DFT results

## a free-standing (011) film of 8 cation layers cut from polar orthorhombic (Pca21) ZrO2, polar axis c, with 4 H2O taken up on each face per 38 Å² cell
r²SCAN+rVV10 results
remark: not checked against measurements; some molecules are loosely bound and turn easily; sensitive to the arrangement of H
ΔE_vac (P+ surface minus P− surface): -0.87 eV

## Pca2_1 Hf0.5Zr0.5O2 (001) slab in vacuum (8 cation layers), polarization along the c axis, alternating Hf/Zr layers, OH⁻ added to the positive side and H⁺ to the negative side, 1 of each per 26 Å² surface cell
r²SCAN on r²SCAN+rVV10 geometries results
remark: not checked against measurements; sensitive to the arrangement of H
ΔE_vac (P+ surface minus P− surface): 0.27 eV

## Pca2_1 HfO2 (111) slab in vacuum (5 cation layers), P along c, 1 Cl⁻ added to the P+ surface and 1 H⁺ to the P− surface per 45 Å²
r²SCAN+rVV10 results
remark: not checked against measurements; sensitive to the arrangement of H
ΔE_vac (P+ surface minus P− surface): 1.41 eV
IE shift vs. bare film (from bulk E_v, avg. of both faces): -0.17 eV